HSE06 hybrid DFT predicts that O_i near the a-HfO$_2$/a-In$_2$O$_3$ interface (site 2.4 Å deep on the a-HfO$_2$ side of interface 1, coordination 1 Hf + 2 O for q = +2, 2 Hf + 2 In for q = -2) (remark: one site in one model; the defect moves or rebonds away from this site; this method missed its lab check) has an isotropic O-17 hyperfine coupling of the atom with the most spin (charge state -1) of -79.2 MHz.

HSE06 hybrid DFT gives Si-site In near the a-SiO$_2$/a-InGaZnO$_4$ interface (z = 5.8 Å into a-SiO$_2$ (z = 0 at interface 2), bonding neighbors: 4 O) (remark: one site in one model; this method missed its lab check) an isotropic O-17 hyperfine coupling of the atom with the most spin (charge state 0) of -62.9 MHz.